Task: estimate the r2SCAN+U result for triclinic ZnMn23F48 [P1].
Answer: ρ 4.02 g cm⁻³ and E_hull (compound itself excluded from the hull) 0 meV per atom

Task: estimate the DFT-r2SCAN result for the (100) surface of RhAuBe2 [Fm-3m].
Answer: surface energy γ 1.66 J/m2